Simulation summary

Compound  Space group  System  Theory  Result  experiment
trigonal In<sub>2</sub>BaGe<sub>2</sub>  P-3m1, No. 164  -  r²SCAN  density 5.97 g/cm³; energy above competing phases 0 meV/atom; cohesive energy 3.36 eV/atom; states at Fermi level 0.07 per eV per atom  -
trigonal In<sub>2</sub>SeS  P3m1, No. 156  -  optB86b-vdW  density 4.36 g/cm³; energy above competing phases 122 meV/atom  -
alpha-PbO  -  -  optB86b-vdW  density 9.11 g/cm³; energy above competing phases -191 meV/atom  density 9.3 g/cm³ (litharge (tetragonal))
Zr6RuO  P-1  -  r²SCAN  density 7.19 g/cm³; energy above competing phases 56 meV/atom; cohesive energy 6.30 eV/atom; states at Fermi level 0.47 per eV per atom  -
tetragonal CdAu<sub>5</sub>La  I-4m2, No. 119  -  r²SCAN  density 14.33 g/cm³; energy above competing phases -6 meV/atom; cohesive energy 3.70 eV/atom; states at Fermi level 0.38 per eV per atom  -
tetragonal AlGaSb<sub>2</sub>  I-42d, No. 122  -  r²SCAN  density 4.84 g/cm³; energy above competing phases 3 meV/atom; cohesive energy 3.13 eV/atom  -
tetragonal Ni<sub>4</sub>ScP<sub>3</sub>  P4/mmm, No. 123  -  r²SCAN  density 6.21 g/cm³; energy above competing phases 22 meV/atom; cohesive energy 4.93 eV/atom; states at Fermi level 0.55 per eV per atom  -
triclinic FeKAs<sub>2</sub>O<sub>7</sub>  P-1, No. 2  -  r2SCAN+rVV10  density 3.88 g/cm³; energy above competing phases -19 meV/atom; cohesive energy 4.53 eV/atom  density 3.799 g/cm³ (single crystal, calculated from X-ray cell, X-ray diffraction)
monoclinic V<sub>16</sub>SbSe<sub>15</sub>  Cm, No. 8  -  r²SCAN  density 5.91 g/cm³; cohesive energy 4.58 eV/atom; states at Fermi level 0.275 per eV per atom  -
orthorhombic Ga<sub>2</sub>SrSe<sub>4</sub>  Cccm, No. 66  -  r²SCAN  density 4.73 g/cm³; energy above competing phases 6 meV/atom; cohesive energy 3.75 eV/atom  -
monoclinic TiPb<sub>3</sub>O<sub>5</sub>  P2<sub>1</sub>/m, No. 11  -  r²SCAN  density 8.36 g/cm³; energy above competing phases 10 meV/atom; cohesive energy 5.00 eV/atom  -
NaCuTe2  P21/c  -  r²SCAN  density 4.76 g/cm³; energy above competing phases 83 meV/atom; cohesive energy 2.79 eV/atom  -
trigonal HeHf<sub>16</sub>  P3m1, No. 156  spin-unpolarized  r²SCAN  density 13.01 g/cm³; cohesive energy 5.80 eV/atom; states at Fermi level 0.84 per eV per atom  -
tetragonal Cu<sub>2</sub>RhHf  I4/mmm, No. 139  -  r²SCAN  density 11.93 g/cm³; energy above competing phases -5 meV/atom; cohesive energy 5.38 eV/atom; states at Fermi level 0.32 per eV per atom  -
monoclinic Ni<sub>3</sub>CoSi<sub>4</sub>  Pm, No. 6  -  PBEsol  density 6.16 g/cm³; energy above competing phases 13 meV/atom; states at Fermi level 0.26 per eV per atom  -
Mn5Zn2Si  I4/mmm  -  r²SCAN  density 7.01 g/cm³; energy above competing phases 64 meV/atom; cohesive energy 3.10 eV/atom; states at Fermi level 0.62 per eV per atom  -
Sc3OsC4  Immm  -  r²SCAN  density 6.72 g/cm³; energy above competing phases 1 meV/atom; cohesive energy 6.87 eV/atom; states at Fermi level 0.28 per eV per atom  -
monoclinic InPt  C2/m, No. 12  -  r²SCAN  density 13.64 g/cm³; energy above competing phases 55 meV/atom; cohesive energy 4.60 eV/atom; states at Fermi level 0.33 per eV per atom  -
orthorhombic Ge<sub>4</sub>S<sub>9</sub>  Pca2<sub>1</sub>, No. 29  -  r2SCAN+rVV10  density 2.87 g/cm³; energy above competing phases 12 meV/atom; cohesive energy 3.74 eV/atom  -
rhombohedral Sr<sub>7</sub>MnZr<sub>8</sub>B<sub>16</sub>O<sub>48</sub>  R-3, No. 148  -  r2SCAN0  density 4.09 g/cm³; energy above competing phases 17 meV/atom  -
monoclinic V<sub>5</sub>TlSe<sub>8</sub>  Cm, No. 8  -  r2SCAN+rVV10  density 6.25 g/cm³; energy above competing phases 2 meV/atom; cohesive energy 4.43 eV/atom  -
monoclinic AlGa<sub>3</sub>Zr<sub>3</sub>  C2/m, No. 12  -  r2SCAN+rVV10  density 6.57 g/cm³; energy above competing phases 17 meV/atom; cohesive energy 5.09 eV/atom; states at Fermi level 0.44 per eV per atom  -
monoclinic Ga<sub>2</sub>InP<sub>3</sub>  Cc, No. 9  -  r2SCAN+rVV10  density 4.42 g/cm³; energy above competing phases 14 meV/atom; cohesive energy 3.67 eV/atom  -
tetragonal CuLaOS  P4/nmm, No. 129  -  r²SCAN  density 6.17 g/cm³; energy above competing phases -22 meV/atom; cohesive energy 5.67 eV/atom  density 6.14 g/cm³ (measured density)
beta-GaO<sub>2</sub>H  -  -  r²SCAN  density 5.41 g/cm³; energy above competing phases 14 meV/atom; cohesive energy 4.42 eV/atom  GaO2H (orthorhombic, Pnma): density 5.2 g/cm³
NaBa3PdO6  R-3c  -  r²SCAN  density 6.04 g/cm³; energy above competing phases -20 meV/atom; cohesive energy 4.63 eV/atom; states at Fermi level 0.60 per eV per atom  -
cubic Au<sub>16</sub>ScY<sub>15</sub>  Fm-3m, No. 225  -  r²SCAN  density 10.29 g/cm³; energy above competing phases 42 meV/atom; cohesive energy 4.68 eV/atom; states at Fermi level 0.49 per eV per atom  -
Ni3PdSi4  P21/m  -  r²SCAN  density 6.48 g/cm³; energy above competing phases 32 meV/atom; cohesive energy 5.05 eV/atom; states at Fermi level 0.27 per eV per atom  -
tetragonal W<sub>16</sub>N  P4/mmm, No. 123  spin-unpolarized  r²SCAN  density 18.74 g/cm³; cohesive energy 7.69 eV/atom; states at Fermi level 0.606 per eV per atom  -
tetragonal Zn<sub>2</sub>SiSe<sub>4</sub>  I-4, No. 82  -  r2SCAN+rVV10  density 4.93 g/cm³; energy above competing phases 13 meV/atom; cohesive energy 3.38 eV/atom  -
cubic Co<sub>3</sub>Sc  Pm-3m, No. 221  -  r²SCAN  density 7.17 g/cm³; energy above competing phases 190 meV/atom; cohesive energy 4.57 eV/atom; states at Fermi level 0.63 per eV per atom  -
cubic Ru<sub>2</sub>Ca<sub>2</sub>O<sub>7</sub>  Fd-3m, No. 227  -  r²SCAN  density 4.94 g/cm³; energy above competing phases 9 meV/atom; cohesive energy 5.31 eV/atom  -